{"compound": "Y4Ni3Bi8", "space_group": "P-4m2", "system": "neutral Ni interstitial, 30-atom cell, from the pure elements", "method": "DFT-LDA", "remark": "doubtful: it includes the strain energy of another functional's geometry", "ΔEf [eV]": -0.1}
{"compound": "orthorhombic indium gallium nitride (InGa3N4)", "space_group": "Pmm2", "system": "neutral N vacancy (next to 2 Ga and 2 In), 32-atom cell, from the pure elements", "method": "MACE-MPA-0 (machine-learned potential)", "ΔEf [eV]": 1.9}